MgCuAg in Imma; LDA; atomic volume 15.7 Å³/atom
MgSiO3 in R32, point defect Ga_{Si}, 1 of 8 replaced; PBE; substitution energy E_sub 4.02 eV
wurtzite CdTe in P63mc, (10-10) surface, 11.9 Å film; RPBE+D3 (remark: doubtful: it includes the strain energy of another functional's geometry); surface energy 0.25 J/m2
Ge6Si in C2/m, (100) surface, 16.3 Å film, hydrogen-capped; PBE0@PBE; calculated E_g^dir 2.074 eV
YNi2Ge2(100) in I4/mmm, 8.1 Å thick; PBE; calculated E_gap 0.00 eV
Sc2O3 in C2/m, (100) surface, 22.6 Å film; rigid-ion Morse (force field); surface energy 1.71 J/m2
MnP-type NiSi(100) in Pnma, 10.3 Å thick; PBE; mean NN distance 2.285 Å; separation of the film's two opposite outermost atomic planes 9.342 Å; min. internuclear distance 2.246 Å
Bi2Sb6SeS11 in Pm; PBEsol0 (remark: doubtful: it includes the strain energy of another functional's geometry); ΔE_mix vs. Cm BiSb3Se6 and Cm BiSb3S6 -2.815 meV per atom
Cd4Mg3HgS4Se4 in P3m1; PET-OMat-S (machine-learned potential); bulk elastic modulus 49 GPa
La2Ni2Ga3Al(100) in Cmmm, 10.6 Å thick; PBE; surface energy 1.23 J/m2
B2 MgAu in Pm-3m, (110) surface, 6.9 Å film; PBEsol; electronic density of states near the Fermi level (within about 0.2 eV) 0.413 states/eV per atom
Sc2In3AlN6 in P3m1; MS2 (remark: doubtful: it includes the strain energy of another functional's geometry); ΔE_f -0.76 eV atom⁻¹